Computed values

crystal & symmetry & case & theory & result & lab value \\
\hline
ordered HfS$_{1.5}$Se$_{0.5}$ & P3m1 & -1.5% biaxial strain in the (0001) plane & DFT (PBE) & electron effective mass m* 0.48 mₑ & - \\
GeSe & - & sheet, +3% biaxial strain in its plane & HSE06 hybrid DFT & valence band maximum below the vacuum level 4.98 eV & - \\
rock-salt barium selenide & Fm$\bar{3}$m & +2.4% uniaxial strain along [111] & PBE0 & calculated lowest direct band-gap energy E$_{dir}$ 3.761 eV & unstrained BaSe (NaCl structure, Fm-3m): smallest direct gap = 3.66 eV (2 K, at X) \\
ZrVSi$_2$ & R$\bar{3}$m & on the lattice of ZrTaSi2 & SCAN & calculated bandgap energy 0.00 eV & - \\